Calculated properties

A (001) slab of Tl2ReCl2Br4 (C2/m) (film thickness 11.8 Å) was studied in optB88-vdW (remark: not the ground state; doubtful: it includes the strain energy of another functional's geometry), where its γ_surf equals 0.21 J m-2.

A (110) slab of NiAu4Cu5 (P4/mmm) (film thickness 8.2 Å) was studied in PET-OMat-S (machine-learned potential), where its γ_surf equals 1.24 J m-2.

A (100) slab of Sn2Ge3C (Imm2) (film thickness 9.7 Å) was studied in HSE06 (remark: doubtful: it includes the strain energy of another functional's geometry), where its γ_surf equals 0.54 J m-2.

A (100) slab of MgRuGa (Amm2) (film thickness 6.3 Å) was studied in PET-MAD-S 1.6 (machine-learned potential), where its γ_surf equals 1.51 J m-2.

Within LDA, a (111) slab of Rb2TaCl6 (Fm-3m) (film thickness 17.2 Å) (remark: doubtful: it includes the strain energy of another functional's geometry) is found to have a γ_surf of 0.19 J m-2.

Within r²SCAN+SOC, a (110) slab of Au5Ag4Zn (P4/mmm) (film thickness 8.1 Å) (remark: doubtful: it includes the strain energy of another functional's geometry) is found to have a γ_surf of 1.08 J m-2.

A (110) slab of HfCu2In (Fm-3m) (film thickness 8.9 Å) was studied in WC (remark: doubtful: it includes the strain energy of another functional's geometry), where its γ_surf equals 1.82 J m-2.

A (100) slab of MoFePtNi (I-4m2) (film thickness 5.4 Å) was studied in BEEF-vdW (remark: doubtful: it includes the strain energy of another functional's geometry), where its γ_surf equals 2.46 J m-2.